First-principles data

Compound; System; Functional; Remark; Stable charge from the valence band maximum to the conduction band minimum of Si0.75Ge0.25 [e]
regular Si-Si bond with 2 added F atoms near the SiO2/Si0.75Ge0.25(001) interface, Si0.75Ge0.25 strained to Si; 1.5 Å deep in Si0.75Ge0.25, measured from interface 1; HSE06; "one site in one model; shallow levels aren't counted; includes a wider rearrangement of the stack; its depth differs with its charge"; 0.00
C on Si's site near the interface of pseudomorphic Si0.75Ge0.25 on Si(001); depth in Si = 3.4 Å, relative to interface 1; HISS; "one site in one model; shallow levels aren't counted"; 0.00